DFT results

## trigonal Ga3PAsSb [P3m1], P(As) (q = 0) center, 24-site supercell, all Δμ = 0 relative to the elemental phases
PBE+D3 results
remark: doubtful: it includes the strain energy of another functional's geometry
formation energy: -0.1 eV

## C40 niobium disilicide, (0001)-oriented surface, film 8.8 angstroms in thickness
LDA results
density of states within about 0.2 eV of the Fermi level: 0.771 states/eV per atom

## trigonal CdMgSSe [P3m1], V(Mg) (q = 0) center, cell size N_atoms = 36
r2SCAN+rVV10 results
remark: doubtful
net spin moment of the cell: 0.251 μB
largest spin moment on one atom: 0.045 μB

## pseudobrookite-type trititanium pentoxide, (001)-oriented surface, film 14.6 angstroms in thickness
LDA results
mean distance to the nearest neighbour: 1.884 Å
distance between the film's outermost nuclei: 13.37 Å
shortest distance between two atoms: 1.759 Å

## Ru2Al3, (001) film, about 14 Å thick, with Ge for the outermost Al
revPBE results
work function: 4.3 eV

## cubic palladium diselenide (PdSe2) [Pa-3], As(Se) center, sublattice concentration 1/16
rSCAN results
density of states within about 0.4 eV of the Fermi level: 0.527 states/eV per atom

## monoclinic W3Ge2Si4 [C2/m]
PBE results
remark: doubtful: it includes the strain energy of another functional's geometry
formation energy: -0.1 eV per atom

## monoclinic Ni4GeSi3 [Pm], Si(Ge) (q = 0) center, cell size N_atoms = 32
r2SCAN+rVV10 results
density of states within about 0.4 eV of the Fermi level: 0.285 states/eV per atom

## Ag3O4 [P21/c], neutral Ag vacancy (site 2 of 2), 28-atom cell, Ag-rich
PET-MAD-S 1.6 (machine-learned potential) results
formation energy: 3.0 eV

## tetragonal barium tetrafluorostannate (BaSnF4) [P4/nmm], 2D form, 2L
LDA results
computed band gap: 3.4 eV

## InGa2AlO6 [R3]
PBEsol results
elastic Debye temperature: 598.8 K

## HfO2 [Pca21]
revTPSS results
remark: doubtful: it includes the strain energy of another functional's geometry
formation energy: -3.5 eV per atom
experiment: HfO2 (phase not stated): formation enthalpy = -271 kcal/mol (298 K)